silicon carbide (SiC) in P4<sub>2</sub>/mnm was studied in HSE, where its calculated band gap equals 2.97 eV. Experimentally, SiC (phase not stated) has a band gap of 2.99 eV (indirect).

Within rev-vdW-DF2, Si substituting for Bi (site 2 of 3) in La<sub>2</sub>RhBi<sub>4</sub> in P-4m2 (1 in 16) is found to have a density of states within about 0.4 eV of the Fermi level of 0.728 states/eV per atom.

A neutral missing S atom (site 3 of 3) in ordered MoS<sub>1.5</sub>Te<sub>0.5</sub> in P2/m (24-atom cell, from the pure elements) was studied in PET-OMat-S+D3(BJ) (machine-learned potential), where its defect formation energy equals 3.41 eV.

Within OFR2, the (010) surface of TiW2NbO8 in Cmm2 (10.3 Å film) is found to have a work function of 3.94 eV.

The (100) surface of V4NiGa in Cmmm (9.8 Å film) was studied in r²SCAN, where its work function equals 4.54 eV.

Within GGA-PBEsol, a (11-20) slab of Ti<sub>2</sub>Ru<sub>3</sub>Sb<sub>2</sub> in R3m (8.7 Å film) is found to have a work function of 4.13 eV.

Within DFT-LDA, a (11-20) slab of BaTaRhO<sub>6</sub> in P312 (7.9 Å film) is found to have an electron affinity of 5.83 eV.

Within r²SCAN, a (11-20) slab of KYO<sub>2</sub> in P6<sub>3</sub>/mmc (6.9 Å film) is found to have an ionization potential of 3.42 eV.

Within HSE, a (110) slab of RhPtNiGa in F-43m (8.4 Å film) is found to have a calculated band gap of 0.00 eV.

A (001) slab of CoGa<sub>2</sub> in Cmcm (6.9 Å film) was studied in HISS, where its density of states within about 0.2 eV of the Fermi level equals 0.453 states/eV per atom.

Y substituting for Ca in gamma-calcium sulfate in P6<sub>4</sub>22 (1 in 6) was studied in B1WC, where its calculated widest gap near the Fermi level equals 6.380 eV, its calculated gap between filled and empty levels equals 0.842 eV, its net spin moment of the cell equals 1 μB and its largest spin moment on one atom equals 0.563 μB.

Within PET-OMat-S (machine-learned potential), W<sub>2</sub>MoCrC<sub>3</sub>N in P1 is found to have an energy of formation of -0.13 eV per atom.